Simulation summary

Task: estimate the rev-vdW-DF2 result for CH$_{2}$(ads) on clean W(110) (coverage 0.88 per nm², intact).
Answer: shortest C-W bond length between adsorbate and surface 2.21 Å